Calculated properties

HfTiSi [P4/nmm, tetragonal], +2.4% uniaxial deformation along [110] | WC | theoretical Eg 0.00 eV